B5Bi2As2Sb (R3m, No. 160), +1% isotropic strain within the (0001) plane by DFT-PBEsol → energy relative to the unstrained cell 2.689 meV/atom, mean in-plane stress, positive in tension 2.481 GPa
BaSnF6 (Fm-3m, No. 225), -0.8% isotropic strain within the (001) plane by DFT-r2SCAN → density 3.289 g/cm³, mean distance to the nearest neighbour 2.042 Å, shortest distance from Ba to its first shell of neighbours 2.557 Å, longest distance from Ba to its first shell of neighbours 2.594 Å, strain normal to the (001) plane 0.140 %
SnSe2 (R-3m, No. 166) by SCAN+rVV10 → calculated band gap 0.48 eV [measured: SnSe2 (phase not stated): band gap = 1.0 eV (single crystal, indirect)]
Mg2LuZn4 (I4/mmm, No. 139) by PET-OMAD-S (machine-learned potential) (remark: without LO-TO splitting) → highest zone-center phonon frequency 400 cm⁻¹
SrCaCd2Sn2 (P3m1, No. 156), at the lattice parameters of SrCaZn2Sn2 by DFT (LDA) → density of states within about 0.2 eV of the Fermi level 0.092 states/eV per atom
AlInTe2 (I222, No. 23) by DFT (LDA) → formation energy -0.21 eV per atom
InAlN2 (P3m1, No. 156), uniaxially strained by +0.8% along [1-100] by DFT-HSE06 → calculated band gap 2.07 eV [measured: Al0.5In0.5N (alloy, wurtzite, P63mc): optical gap = 2.56 eV (film, sputtered on sapphire, degenerate n-type 10^20-10^21 cm-3, Burstein-Moss shifted)]
CaCd2Zn2Te5 (Imm2, No. 44) by DFT-r2SCAN → mean electron effective mass 0.14 electron masses
full-Heusler TiPd2Sn by DFT-HSE06 → calculated band gap 0.00 eV
Cs2TlCl5 (I4mm, No. 107) by DD-r²SCANH → calculated band gap 5.20 eV
chalcopyrite-type CuPN2 by DFT-HSE06 (remark: doubtful: the step to a band edge, which was taken from another method's bands, may not hold here) → calculated band gap 3.43 eV
AlB2N3 (P-4m2, No. 115), +1% isotropic strain within the (001) plane by r²SCAN+D3(BJ) → energy relative to the unstrained cell 2.664 meV/atom, mean in-plane stress, positive in tension 6.359 GPa
SrZnWO5 (C2/c, No. 15) by DFT-r2SCAN (remark: doubtful) → mean electron effective mass 1.23 electron masses
InGa2B2As5 (R3m, No. 160), at a pressure of 6 GPa by DFT-PBEsol → volume 18.6 Å³ per atom
In2Al2P3Sb (R3m, No. 160) by DFT-PBEsol → calculated band gap 0.40 eV
Ba3MgO4 (P6_3/mmc, No. 194) by AK13 → hole mass (harmonic mean over directions) 1.035 m_e